Computed values

crystal	symmetry	system	theory	remark	result
Hf3Zr3In	P63/m	-	DFT-HSE06	-	D(E) averaged from about 0.4 eV below to about 0.4 eV above EF 0.704 states/eV per atom
BaPt2GeBi (100) surface	P21/m	14.3 Å film	DFT-r2SCAN	-	D(E) averaged from about 0.2 eV below to about 0.2 eV above EF 0.476 states/eV per atom
YCo2Ga2	I4/mmm	Lu-for-Y substitution, 1 in 5	r2SCAN+rVV10	-	D(E) averaged from about 0.4 eV below to about 0.4 eV above EF 0.583 states/eV per atom
NbPd4	I4/m	neutral Nb vacancy, 40-atom cell	DFT-PBEsol	-	D(E) averaged from about 0.4 eV below to about 0.4 eV above EF 0.799 states/eV per atom
Pu2O2S	P-3m1	neutral Pu vacancy, 30-atom cell, from the pure elements	SevenNet-l3i5 (machine-learned potential)	-	formation enthalpy 4.51 eV
Pt2GaSi (001) surface	P21/m	18.7 Å film	DFT-PBEsol	-	surface formation energy 1.50 J/m^2
Zr3CoAl3Sn2 (10-10) surface	P-62m	12.1 Å film	DFT-r2SCAN	-	magnetization M 0.08 Bohr magnetons per atom
Hf2TaNbC4	I4/mmm	neutral N interstitial, 32-atom cell	DFT-PBEsol	-	D(E) averaged from about 0.4 eV below to about 0.4 eV above EF 0.278 states/eV per atom
Pb3O4	Pbam	Ge substituting for Pb (site 2 of 2), 1 in 12	DFT-r2SCAN	-	energy of substitution 0.31 eV
Ca2SnTe3 (010) surface	Immm	9.5 Å film	HISS	-	calculated smallest direct gap 1.949 eV
marcasite-type RuN2 (001) surface	-	6.7 Å film	DFT (LDA)	doubtful: it includes the strain energy of another functional's geometry	surface formation energy 1.97 J/m^2
Y2Au2Sn	P42/mnm	(101) surface, 10.7 Å film	DFT-HSE06	-	D(E) averaged from about 0.2 eV below to about 0.2 eV above EF 0.456 states/eV per atom
Sc2AsTe (10-10) surface	R-3m	11.3 Å film	DFT-HSE06	-	D(E) averaged from about 0.2 eV below to about 0.2 eV above EF 0.357 states/eV per atom
Hg2Zn5Se2Te5	P1	neutral vacant Hg site (next to 1 Se and 3 Te), 28-atom cell	SCAN+rVV10	-	calculated largest Eg near the Fermi energy 0.659 eV; calculated E_LUMO − E_HOMO 0.000 eV
MgSn3Zn2O6	Cm	neutral vacant Sn site (site 1 of 3), 24-atom cell	rVV10	-	calculated largest Eg near the Fermi energy 1.466 eV; calculated E_LUMO − E_HOMO 0.162 eV
La4Y6PdPt3	P1	-	DFT-PBEsol	-	mass per unit volume 7.808 g/cm3; mean nearest-neighbour distance 2.896 Å; unit-cell edge length a 6.515 Å; cell parameter along the b axis 7.429 Å; unit-cell edge length c 8.633 Å; average distance between Pt and its 7 nearest neighbours 2.927 Å